Calculated properties

[r2SCAN+rVV10 on rescaled rev-vdW-DF2 geometries] subsurface interstitial F under the Si-terminated C49-TiSi2(021) surface, axes a < c < b, the most weakly bound atom of an adsorbed layer of 4.9 F atoms/nm² (4 per cell), with the others left on the surface, most stable site up to 2.37 Å deep (remark: the same calculation in rev-vdW-DF2 missed its lab check on pure metals; the real surface would probably be partly covered by its own adatoms; metastable, as a structure with a displaced host atom lies over 1 eV lower): ΔE relative to on-surface F = 3.95 eV